amorphous In-Ga-Zn oxide (In:Ga:Zn = 5:1:6), Zn atom (bonded to 4 O at 1.91 to 2.14 Å), defect-free, quenched sample 4 / LAK on r2SCAN geometries (remark: such values missed their lab check; a learned potential made the glass) / quadrupole coupling C_Q of ⁶⁷Zn 28.6 MHz